Ba4Cd2Bi3As in Cm by PBE0 => enthalpy of mixing ΔH_mix from the Cmc21 end members Ba2CdBi2 and Ba2CdAs2 6.993 meV atom⁻¹